We ran LAK on r2SCAN geometries on an O atom (bonded to 4 In; to 3 In without the defect; 3.82 Å from the defect) at interstitial H (charge -1; as a hydroxyl; nearest metals Zn at 2.6 Å, Zn at 2.6 Å, In at 2.7 Å, In at 2.7 Å and Zn at 3.0 Å) in amorphous In-Zn-O with In:Zn = 1:1 (remark: such values missed their lab check; a learned potential made the glass; it may ionize in a larger cell; metals trap two of the electrons, and in HSE06 such forms are almost never as stable as charge +1; includes a lasting rearrangement of the glass) and found that its ¹⁷O C_Q is 3.90 MHz.